Calculated properties

clean Mo(110) surface, MoCl5 adsorbed on a full inhibitor layer of benzenethiol (bound by PhSH → C6H5S* + ½ H2; 2.0 per nm²), 1.54 nm² slab cell, gas phase at 10 Pa by transition-state theory on r2SCAN+rVV10 (remark: not checked against measurements; with estimated vibrations) -> log10 of the equilibrium fractional coverage by the intact molecule, ignoring reactions (400 °C) 0.0